First-principles data

trigonal Mg1 Pb2 S1 Se2 (P3m1), (11-20) slab, d_slab = 4.1 Å by hybrid DFT (HSE06) → E_vac − E_VBM 5.65 eV
monoclinic ordered W0.5Mo0.5S1.5Se0.5 (Pm), two-dimensional (2D) nanosheet, 1-layer-thick film by rev-vdW-DF2 (remark: doubtful) → E_vac − E_VBM 6.06 eV
cubic Cr1 Cs2 I6 In1 (Fm-3m), (110) slab, d_slab = 12.5 Å by DFT (PBEsol) (remark: not the ground state) → E_vac − E_VBM 5.33 eV
monoclinic F1 Hf1 S2 Tl1 (P21/m), (010) slab, d_slab = 12.7 Å by HISS+SOC → E_vac − E_VBM 6.41 eV